When amorphous silicon-carbon-oxygen-hydrogen (17 at.% Si, 29 at.% C, 10 at.% O and 44 at.% H, density 2.284 g/cm³) is calculated with r2SCAN with HSE06's shift (remark: a learned potential made the glass; this method failed a lab check: refractive index), the n(633 nm) is 2.006.
When amorphous B60H40 at 1.626 g/cm³ is calculated with r2SCAN with HSE06's shift (remark: a learned potential made the glass; this method failed a lab check: refractive index), the n(633 nm) is 2.427.
We ran r2SCAN with HSE06's shift on a-In14.6Zn14.6Sn11.4O59.3 (remark: a learned potential made the glass) and found that its n(633 nm) is 2.106.
When a-Zn33.3W6.8Hf2.1O57.8 is calculated with r2SCAN with HSE06's shift (remark: a learned potential made the glass), the n(633 nm) is 2.062.
When a-Ga11.2In11.2Sn11.2Zn5O61.2 is calculated with r2SCAN with HSE06's shift (remark: a learned potential made the glass), the n(633 nm) is 2.031.
When a-Zn31.2W8.3Mg2.1O58.3 is calculated with r2SCAN with HSE06's shift (remark: a learned potential made the glass), the n(633 nm) is 1.979.
When a-SiB1.667C4.333N1.333 (density 3.275 g/cm³) is calculated with r2SCAN with HSE06's shift (remark: a learned potential made the glass; this method failed a lab check: refractive index), the n(633 nm) is 2.893.
When a-SiC0.19 (density 2.224 g/cm³) is calculated with r2SCAN with HSE06's shift (remark: a learned potential made the glass; this method failed a lab check: refractive index), the n(633 nm) is 3.887.
We ran r2SCAN with HSE06's shift on a-Zn31.5In14.8O53.7 (remark: a learned potential made the glass) and found that its n(633 nm) is 2.167.
We ran r2SCAN with HSE06's shift on a-Zn35.6In6Si4.6O53.8 (remark: a learned potential made the glass) and found that its n(633 nm) is 1.975.
When a-Zn33.3In9.5Mg4.8O52.4 is calculated with r2SCAN with HSE06's shift (remark: a learned potential made the glass), the n(633 nm) is 2.091.
When a-Zn30.5Ga9.1In3.2Sn2.7O54.4 is calculated with r2SCAN with HSE06's shift (remark: a learned potential made the glass), the n(633 nm) is 2.025.